formula	symmetry	system	functional	remark	result
gas-phase oxidative addition IrCp + H2 → IrH2Cp	-	-	PBE0-D3(BJ)//ωB97X-D3(BJ)	the same calculation in ωB97M-V missed its lab check on transition metals' reaction enthalpies; strong spin-orbit coupling is left out	molar reaction enthalpy ΔrH at T = 298 K -258.8 kJ/mol
isolated In atom on free-standing monolayer h-BN with a tetravacancy (one N and its 3 neighbours removed) whose 6 rim sites are occupied by O	-	adsorption site, 68-atom periodic sheet	HSE06+rVV10 on r2SCAN+rVV10 geometries	-	highest occupied molecular orbital (HOMO) energy with respect to the vacuum on the atom's side of the sheet -2.64 eV; E_LUMO − E_vac (atom side) -1.67 eV
freestanding (100)-oriented monoclinic Hf₀.₅Zr₀.₅O₂ (P21/c) thin film with a thickness of 6 cation layers	-	alternating Hf and Zr planes, 1×2 supercell, clean surfaces	HSE06 on r2SCAN+rVV10 geometries	not checked against measurements	surface energy γ (mean of both faces) 1.71 J/m^2; ΔE vs. bulk monoclinic (P21/c) 488.8 meV per cation; vacuum-level difference ΔE_vac between the two sides (absolute value) 0.00 eV
Mo substituting for Si at the coincidence interface of tetragonal MoSi2(110) with two sheets of graphene	-	one antisite atom per 0.71 nm², matched at 4:13 surface cells, rotated by 13.9°, graphene strained by 2.1% and 1.8%	rev-vdW-DF2	not checked against measurements; an idealized interface, with no sites tried inside the graphene; the antisite atom relaxes over 1 Å off that site	minimum segregation energy over all sites, relative to a substitutional site in bulk MoSi₂ (negative if bound) -3.04 eV
La2Ni5B4	C2/m	r2SCAN structure, axes b < c < a	r2SCAN+SOC + Boltzmann transport with a constant mean free path	not checked against measurements	three-axis average of the transverse orbital MR at a field-mean free path product of 100 T nm 1.1 %; three-axis average of the transverse orbital MR at a field-mean free path product of 1000 T nm 36 %; longitudinal Lorentz-force magnetoresistance Δρ/ρ0 (three-axis mean, B × mean free path = 100 T nm) 0.54 %; longitudinal Lorentz-force magnetoresistance Δρ/ρ0 (three-axis mean, B × mean free path = 1000 T nm) 19 %
a-SiO₂ with an OH site density of 4.1 sites/nm²	-	reaction [C2H3O2]* + Mo(C6H6)2 → [C2H3O2]Mo(C6H6)* + C6H6 at a full inhibitor layer of acetic acid (bound by AcOH + OH* → C2H3O2* + H2O; 3.4 per nm²), less one molecule per cell,, in-plane cell area 1.45 nm², pressure of the gas 10 Pa	transition-state theory on HSE06-D3(BJ)//r2SCAN+rVV10	not checked against measurements; a structure isn't fully relaxed; from a constrained structure, not a true saddle; one patch of a glass that a learned potential made; the slab has a lower form; with estimated vibrations	log10 of the reaction probability per surface collision at 250 °C -18.3
solid W(acac)(OMe)3O	-	molecular crystal, space group P21/c, 4 formula units per primitive cell	rev-vdW-DF2	-	average W–O bond length 1.953 Å; minimum intermolecular O–H distance 2.32 Å; minimum intermolecular C–H distance 2.69 Å; shortest H···H contact between neighboring molecules 2.19 Å; minimum intermolecular W–C distance 3.92 Å
amorphous mixed oxide of indium, gallium and zinc in the atomic proportions 2:1:1	-	In atom (neighbours O at 2.11, 2.14, 2.17, 2.23, 2.24 and 2.33 Å; nearest metal Ga at 3.21 Å; 4.48 Å from the defect) at an O vacancy (charge +1; the missing O was bonded to 3 In and 1 Ga; nearest metals In at 1.9 Å, Ga at 2.2 Å, In at 2.7 Å, In at 3.4 Å and In at 3.6 Å)	HSE06 on r2SCAN geometries	not checked against measurements; a learned potential made the glass; this method's Ga and In couplings were 30 to 70% too small in two measured radicals; the isotropic part lacks core polarization; this form is never the stable one in HSE06	Fermi contact term for ¹¹⁵In 38.1 MHz; ¹¹⁵In hyperfine coupling tensor principal component (smallest in magnitude) 36.5 MHz; ¹¹⁵In hyperfine interaction along the principal axis of second-strongest coupling 36.8 MHz; largest-magnitude eigenvalue of the In-115 hyperfine matrix 40.9 MHz